Computed values

polar orthorhombic (Pca21) HfO2 with La on 6.25% of the cation sites, Al on 6.25% of the cation sites and compensating vacancies on 3.12% of the O sites, stress-free, one quasi-random Hf28La2Al2O62 cell / r²SCAN+rVV10 (remark: not checked against measurements; the polar phase is strongly distorted) / mean electronic dielectric constant 4.59
gaseous Ga(O)Me, name: methyloxogallium / PBE0-D3(BJ)//ωB97X-D3(BJ) (remark: not checked against measurements) / vertical ionisation energy (VIE) 9.39 eV / AIE 9.10 eV / EA (adiabatic) 0.55 eV / vertical electron detachment energy of the anion 1.47 eV
aqueous cleavage of the Si-Si bond of SiH-Si at a corner of a ten-atom cage cut from silicon and capped with H, as on a (111) face (a cluster model of silicon) by HF, microsolvated by 3 extra waters, 1 mol/L etchant, associative route / r²SCAN-D4/SMD//B3LYP-D4 (remark: this method missed its lab check) / ΔG of the reactant complex vs. separated reactants (25 °C) 28.0 kJ mol⁻¹ / first transition-state Gibbs energy referenced to infinitely separated reactants (silicon–fluorine bond formation and 2 hydrogen transfers, 25 °C) 83.1 kJ mol⁻¹ / free energy of the second transition state (Si–Si bond breaking with hydrogen transfer) with respect to the isolated reactants at 25 °C 129.3 kJ mol⁻¹ / ΔG of the product complex vs. separated reactants (25 °C) 1.0 kJ mol⁻¹
hydrogen-passivated (2×1) reconstruction of the silicon (001) surface, outside the reaction site, reaction Si3H8(g) → SiH(SiH3)2* + H* (dissociative adsorption; SiH(SiH3)2 goes to the Ge atom and H to the Si atom) at the two atoms of one dimer (bare Si and bare Ge), surface supercell of 2.36 nm² / transition-state theory on rev-vdW-DF2//r²SCAN+rVV10 (remark: r2SCAN+rVV10 missed its lab check on barriers) / base-10 logarithm of the per-site rate (s⁻¹, per free site) of barrier crossing from the gas at 1 Torr and 400 °C 2.1 / base-10 logarithm of the per-site rate (s⁻¹, per free site) of barrier crossing from the gas at 1 Torr and 600 °C 1.8 / base-10 logarithm of the per-site rate (s⁻¹, per free site) of barrier crossing from the gas at 1 Torr and 800 °C 1.7 / base-10 logarithm of the per-site rate (s⁻¹, per free site) of barrier crossing from the gas at 1 Torr and 1000 °C 1.6 / log10 k (s⁻¹) for barrier crossing from the adsorbed state, 400 °C 10.0 / log10 k (s⁻¹) for barrier crossing from the adsorbed state, 600 °C 10.5
Cu (Fm-3m), C-S pair (interstitial C and S on Cu's site), 108-site supercell, 3.43 Å apart, sharing no host neighbours, C beside 6 Cu / RPBE on rescaled r²SCAN geometries (remark: not checked against measurements) / pair binding energy (positive when binding is favorable) 0.110 eV
amorphous Ga-Zn-O with Ga:Zn = 1:1, Zn atom (neighbours O at 2.00, 2.01, 2.02, 2.19 and 2.45 Å; H at 1.72 Å; nearest metal Ga at 2.95 Å; 1.72 Å from the defect) at interstitial H (charge 0; as H on metal; nearest metals Zn at 1.7 Å, Zn at 1.8 Å, Ga at 3.2 Å, Ga at 3.3 Å and Ga at 3.3 Å) / DFT-r2SCAN (remark: a learned potential made the glass; the structure isn't a minimum in HSE06; the isotropic part lacks core polarization; this form is never the stable one in HSE06) / isotropic part of the ⁶⁷Zn hyperfine interaction -36.4 MHz / ⁶⁷Zn hyperfine principal value (smallest in magnitude) -16.9 MHz / ⁶⁷Zn hyperfine coupling A_yy (intermediate-magnitude principal value) -36.2 MHz / principal ⁶⁷Zn hyperfine coupling constant of largest magnitude -56.0 MHz
H₃PO₄-facilitated water attack on cluster-modeled SiCN (Si(NH₂)₃-NHSi(CH₃)₃) with Si-N bond rupture in an aqueous medium, microsolvated by 3 extra waters, 1 mol/L etchant, associative route / ωB97M-V/C-PCM//B3LYP-D4 (remark: this method missed its lab check; in ωB97M-V/SMD it lies below a neighboring minimum, so is no barrier from that side) / relative Gibbs energy of the third transition state (hydrogen transfer, 25 °C, separated reactants = 0) -40.2 kJ mol⁻¹
As substituting for Si at the Σ13 (510)[001] symmetric tilt grain boundary in diamond-cubic Si, charge number +1, interfacial solute concentration of one atom per 1.51 nm^2 / DD-PBE0 (remark: not checked against measurements; no finite-size charge correction) / E_seg at the most favorable segregation site, relative to a substitutional site in bulk Si (negative if bound) -0.17 eV
gas-phase dissociation SiH2Me2⁺ → SiHMe2⁺ + H / ωB97M-V//ωB97X-D3(BJ) (remark: not checked against measurements) / energy change on dissociation at 0 K 0.59 eV
gas-phase dissociative electron attachment e⁻ + ZrF4(OMe2) → ZrF4⁻ + Me2O / PBE0-D3(BJ)//ωB97X-D3(BJ) (remark: not checked against measurements) / thermochemical threshold at 0 K 0.23 eV
Hf₀.₅Zr₀.₅O₂:Ti (Pca2₁, Ti on 6.25% of cation sites), (111) thin film under 0% epitaxial strain, equal biaxial, one Hf₁₅Zr₁₅Ti₂O₆₄ SQS supercell, single-domain, Cartesian 1 along the longest lattice vector of the polar cell, 3 along +P with fluorite as the zero of polarization / DFT-PBEsol (remark: not checked against measurements) / piezoelectric stress constant e33 -1.70 C/m² / piezoelectric stress constant e31 -2.27 C/m² / piezoelectric stress constant e32 -1.95 C/m² / piezoelectric stress constant e15 -0.43 C/m² / piezoelectric stress constant e24 0.73 C/m²
RuCp2 adsorbed on bare β-Mo2N(001), 0.69 intact molecules per nm² / vdW-DF2 (remark: the same calculation in r2SCAN+rVV10 missed its lab check; partly dissociated, with a bond stretched by over 18%; the surface is metastable, as it has a lower form; a bond of the surface opens) / E_ads (negative for stable adsorption) -0.80 eV